Computed values

V_N near the Si3N4/Al0.25Ga0.75N interface on the polar faces of Al0.25Ga0.75N, 1.2 Å into the amorphous Si3N4 from interface 1, the metal face, (0001), of Al0.25Ga0.75N against Si3N4, total charge +2, reaction: H in the N vacancy → the vacancy + H on a nearby anion
functional: r²SCAN
remark: one path at one site in one model; the products have a lower arrangement; not checked against measurements
reaction energy: 0.12 eV

an isolated pair of neutral Fe and Cs atoms, lowest electronic state found
functional: scalar-relativistic r2SCAN
highest occupied orbital eigenvalue εH at 2.2 Å: -3.18 eV
highest occupied orbital eigenvalue εH at 2.4 Å: -3.16 eV
highest occupied orbital eigenvalue εH at 2.6 Å: -2.85 eV